Calculated properties

orthorhombic In2Y3La (space group Pmc21) | DFT-r2SCAN | worst-axis resistivity scaling figure of merit ρ0 × λ: 43.0 ×10⁻¹⁶ Ω m² | spin polarization of the current: 25 %
tetragonal FeNbTi2 (space group P4/mmm) | DFT-r2SCAN | worst-axis resistivity scaling figure of merit ρ0 × λ: 15.1 ×10⁻¹⁶ Ω m² | spin polarization of the current: 5 %
rhombohedral Zn2Pd4MgLa (space group R-3m) | DFT-r2SCAN | worst-axis resistivity scaling figure of merit ρ0 × λ: 15.8 ×10⁻¹⁶ Ω m²
orthorhombic LaBa3S4 (space group Cmmm) | r²SCAN+rVV10 | worst-axis resistivity scaling figure of merit ρ0 × λ: 38.1 ×10⁻¹⁶ Ω m²
tetragonal Al3ZnAg4 (space group I4/mmm) | DFT-r2SCAN | worst-axis resistivity scaling figure of merit ρ0 × λ: 10.7 ×10⁻¹⁶ Ω m²
orthorhombic La2CaN2 (space group Immm) | DFT-r2SCAN | worst-axis resistivity scaling figure of merit ρ0 × λ: 122 ×10⁻¹⁶ Ω m² | spin polarization of the current: -10 %
monoclinic Ni3CaP2 (space group C2/m) | DFT-r2SCAN | worst-axis resistivity scaling figure of merit ρ0 × λ: 33.8 ×10⁻¹⁶ Ω m²
monoclinic IrRh3Ni4 (space group C2/m) | DFT-r2SCAN | worst-axis resistivity scaling figure of merit ρ0 × λ: 6.77 ×10⁻¹⁶ Ω m² | spin polarization of the current: 2 %